First-principles data

We ran HISS on a neutral vacancy on the Cu sublattice (VCu) (6-fold site) in rhombohedral Cu$_{2}$ZnO$_{4}$ in R3m, rhombohedral (28-atom cell) and found that its density of states within about 0.4 eV of the Fermi energy is 0.178 states/eV per atom.
When Si substituting for P in CaAg4P2 in Cmmm (25% Si) is calculated with r2SCAN, the density of states within about 0.4 eV of the Fermi energy is 0.229 states/eV per atom.
When hcp Cu in P6$_{3}$/mmc, hexagonal (under +1.5% of biaxial strain in the (0001) plane) is calculated with LDA, the density of states within about 0.4 eV of the Fermi energy is 0.308 states/eV per atom.
We ran HSE06 on orthorhombic Ti$_{3}$Pt$_{2}$Zn in Pmma, orthorhombic and found that its density of states within about 0.4 eV of the Fermi energy is 0.385 states/eV per atom, its spin polarization near the Fermi level is 18.32 % and its max. atomic spin moment m$_{s}$ is 0.710 μB.
We ran WC on Au replacing Pt (AuPt) (next to 12 Pt) in cubic Pt$_{7}$Pd in Fm-3m, cubic (1 in 28) and found that its density of states within about 0.4 eV of the Fermi energy is 1.538 states/eV per atom.
We ran optPBE-vdW on Pt replacing Co (PtCo) in monoclinic La$_{3}$Co$_{2}$Sn$_{7}$ in P2/m, monoclinic (1 in 4) and found that its density of states within about 0.4 eV of the Fermi energy is 0.642 states/eV per atom.
When monoclinic NbW$_{5}$Mo$_{2}$ in C2/m, monoclinic is calculated with HISS, the density of states within about 0.4 eV of the Fermi energy is 0.302 states/eV per atom.
When Ga replacing Co (GaCo) in C15 TiCo$_{2}$ in Fd-3m, cubic (6.25% Ga) is calculated with r2SCAN+SOC, the density of states within about 0.4 eV of the Fermi energy is 1.306 states/eV per atom.
We ran HSE06 on tetragonal Zr$_{4}$Ag in I4/mmm, tetragonal and found that its density of states within about 0.4 eV of the Fermi energy is 0.793 states/eV per atom.
When a neutral vacancy on the Sn sublattice (VSn) (3-fold site) in rhombohedral Sn$_{4}$Bi$_{2}$P in R-3m, rhombohedral (28-atom cell) is calculated with HISS, the density of states within about 0.4 eV of the Fermi energy is 0.404 states/eV per atom.
We ran PBEsol on Mg replacing Ti (MgTi) (6-fold site) in cubic Ti$_{2}$Co in Fd-3m, cubic (1 in 16) and found that its density of states within about 0.4 eV of the Fermi energy is 1.234 states/eV per atom.
We ran r2SCAN on monoclinic Hf$_{3}$Ru$_{4}$In in C2/m, monoclinic and found that its density of states within about 0.4 eV of the Fermi energy is 0.455 states/eV per atom.
When As replacing Ge (AsGe) (9-fold site) in orthorhombic NiCo$_{2}$Ge$_{2}$ in Pmma, orthorhombic (1 in 12) is calculated with SCAN+rVV10, the density of states within about 0.4 eV of the Fermi energy is 0.627 states/eV per atom.
When Mn2FeSi in I4/mmm is calculated with optPBE-vdW (remark: doubtful), the density of states within about 0.4 eV of the Fermi energy is 0.847 states/eV per atom, the spin polarization near the Fermi level is 71.42 % and the max. atomic spin moment m$_{s}$ is 2.783 μB.
When a neutral vacancy on the N sublattice (VN) (next to 6 Zr) in hexagonal HfZr$_{3}$N$_{4}$ in P-6m2, hexagonal (32-atom cell) is calculated with HSE06, the density of states within about 0.4 eV of the Fermi energy is 0.247 states/eV per atom.
We ran PBEsol on tetragonal Au$_{14}$AgAl in P4/mmm, tetragonal and found that its density of states within about 0.4 eV of the Fermi energy is 0.301 states/eV per atom.
We ran r2SCAN on a neutral Pt-on-Te antisite defect (PtTe) in monoclinic Pt$_{2}$S$_{2}$SeTe in P2/m, monoclinic (24-atom cell) and found that its density of states within about 0.4 eV of the Fermi energy is 0.114 states/eV per atom.
When a neutral Co-on-Mn antisite defect (CoMn) in cubic MnCo$_{7}$ in Fm-3m, cubic (32-atom cell) is calculated with PBEsol, the density of states within about 0.4 eV of the Fermi energy is 1.373 states/eV per atom, the spin polarization near the Fermi level is -23.63 %, the total spin magnetic moment of the cell is 49.69 μB and the max. atomic spin moment m$_{s}$ is 2.013 μB.
We ran r2SCAN on Mg substituting for In (site 4 of 5) in In5BN3P3 in P3m1 (20% Mg) and found that its density of states within about 0.4 eV of the Fermi energy is 0.277 states/eV per atom.
We ran LDA on rhombohedral Hf$_{2}$Zr$_{2}$MoC$_{5}$ in R3m, rhombohedral and found that its density of states within about 0.4 eV of the Fermi energy is 0.250 states/eV per atom.
When a neutral Sn-on-W antisite defect (SnW) in monoclinic W$_{2}$Sn$_{2}$S$_{7}$Se in Cm, monoclinic (36-atom cell) is calculated with r2SCAN, the density of states within about 0.4 eV of the Fermi energy is 0.244 states/eV per atom.
When Ba3FeC4 in P-1 is calculated with r2SCAN, the density of states within about 0.4 eV of the Fermi energy is 0.369 states/eV per atom, the spin polarization near the Fermi level is -18.05 % and the max. atomic spin moment m$_{s}$ is 1.737 μB.
We ran optPBE-vdW on Pd replacing Pt (PdPt) in orthorhombic PtTe$_{5}$ in Cmmm, orthorhombic (1 in 6) and found that its density of states within about 0.4 eV of the Fermi energy is 0.282 states/eV per atom.
We ran r2SCAN on monoclinic TaVMo$_{8}$Si$_{6}$ in C2, monoclinic and found that its density of states within about 0.4 eV of the Fermi energy is 0.600 states/eV per atom.